DFT results

| Crystal | Space group | Theory | Shear modulus [GPa] | Young's modulus [GPa] |
|---|---|---|---|---|
| MoRe2Ti | Fm-3m | r²SCAN | 146 | 376 |